Calculations on Rh substituting for Ti in anatase TiO2 (space group I41/amd) (1 in 10) with PBEsol+U yield a net spin moment of the cell of 1 μB and a largest spin moment on one atom of 0.586 μB.
Calculations on a neutral Na-on-Ba antisite (NaBa) in rhombohedral Ba3NaO6Sb (space group R-3c, No. 167) (44-atom cell) with DFT (PBEsol) yield a net spin moment of the cell of 0.948 μB and a largest spin moment on one atom of 0.057 μB.
Calculations on Si substituting for V in B-V2O5 (space group C2/c) (1 in 8) with BLYP yield a net spin moment of the cell of 1 μB and a largest spin moment on one atom of 0.689 μB.
With DFT (r2SCAN), we obtain for Cr substituting for Ta in TaTe4 (space group Cccm) (1 in 8) a net spin moment of the cell of 3 μB and a largest spin moment on one atom of 3.286 μB.
Calculations on a neutral Au vacancy in KAuC2 (space group P4/mmm) (32-atom cell) with rMS-RPBEl (remark: doubtful: the moment doesn't fit the electron count, so bands are partly filled on this k-mesh) yield a net spin moment of the cell of 0.653 μB and a largest spin moment on one atom of 0.118 μB.
Calculations on a Ni dopant on a Co site (NiCo) in tetragonal Co2O4Zn (space group I4_1/amd, No. 141) (1 in 8) with DFT (r2SCAN) yield a net spin moment of the cell of 1 μB and a largest spin moment on one atom of 1.042 μB.
Calculations on Co substituting for Pt in PtPd4InGe (space group P4/mmm) (1 in 4) with DFT (r2SCAN) yield a net spin moment of the cell of 2.059 μB and a largest spin moment on one atom of 2.032 μB.
With DFT (PBEsol), we obtain for a Ga dopant on a Ti site (GaTi) in rhombohedral F6MgTi (space group R-3, No. 148) (1 in 4) a net spin moment of the cell of 1 μB and a largest spin moment on one atom of 0.128 μB.
With r2SCAN+rVV10, we obtain for Zn substituting for Tl in MgTlF3 (space group Pm-3m) (1 in 8) a net spin moment of the cell of 1 μB and a largest spin moment on one atom of 0.340 μB.
Calculations on Cd substituting for In in LaAgInGa (space group F-43m) (25% Cd) with DFT (LDA) (remark: doubtful) yield a net spin moment of the cell of 0.001 μB and a largest spin moment on one atom of 0.000 μB.
With hybrid DFT (HSE06), we obtain for a Lu dopant on a Hf site (LuHf) in OII-HfO2 (1 in 8) (remark: doubtful) a net spin moment of the cell of 0.500 μB and a largest spin moment on one atom of 0.092 μB.
With vdW-DF2, we obtain for a Bi dopant on a Pt site (BiPt) in tetragonal O6PtSr2Ti (space group I4/m, No. 87) (1 in 4) (remark: doubtful) a net spin moment of the cell of 0.105 μB and a largest spin moment on one atom of 0.022 μB.
Calculations on a Bi dopant on a Cu site (BiCu) in a sheet of CrCu2Se4 (1 in 8) with SCAN+rVV10 yield a net spin moment of the cell of 2 μB and a largest spin moment on one atom of 1.783 μB.
With PBEsol+SOC, we obtain for a neutral Ga monovacancy (VGa) in a sheet of GaRhSe3 (20-atom cell) a net spin moment of the cell of 0.966 μB, a largest spin moment on one atom of 0.233 μB and a largest orbital moment on one atom, in size of 0.016 μB.
Calculations on a neutral Nb-on-vanadium antisite (Nb_V) in cubic NbSnTiV (space group F-43m, No. 216) (32-atom cell) with DFT (r2SCAN) (remark: doubtful) yield a net spin moment of the cell of 0.100 μB and a largest spin moment on one atom of 2.106 μB.
Calculations on a neutral Ti monovacancy (VTi) in trigonal Li2N2Ti (space group P-3m1, No. 164) (45-atom cell) with optB88-vdW (remark: doubtful: the moment doesn't fit the electron count, so bands are partly filled on this k-mesh) yield a net spin moment of the cell of 1.738 μB and a largest spin moment on one atom of 0.179 μB.